HSE06 on r²SCAN geometries predicts that an In atom (bonded to 6 O; 3.94 Å from the defect) at an O vacancy holding one H (charge +1; as H on metal; the missing O was bonded to 1 Ga and 2 Zn; nearest metals Ga at 1.5 Å, Zn at 2.0 Å, Zn at 2.6 Å, Ga at 2.9 Å and Ga at 2.9 Å) in InGaZnO4 quenched into the amorphous state at 3 K ps⁻¹ (remark: such values missed their lab check, which had only other elements; a learned potential made the glass; includes a lasting rearrangement of the glass) has a QCC C_Q for In-115 of -267 MHz.